Computed values

MgV2O5 (space group Cmcm) by r²SCAN+U+rVV10 → volume 13 Å³ per atom
Hf3TiO8 (space group P-1) by r²SCAN → volume 11 Å³ per atom
PtTlBi (space group F-43m) by r²SCAN+rVV10 → volume 25 Å³ per atom
HfTi2N3 (space group P63/mmc) by r²SCAN → volume 10 Å³ per atom
ZnSc4Ga2SnS12 (space group P21) by r²SCAN → volume 24 Å³ per atom
Ba2Sr2Ni8V7MoO32 (space group C2) by r²SCAN+U → volume 12 Å³ per atom
CaZnAsN3 (space group Cc) by HSE → volume 13 Å³ per atom
W4BeB4 (space group Cmcm) by r²SCAN → volume 10 Å³ per atom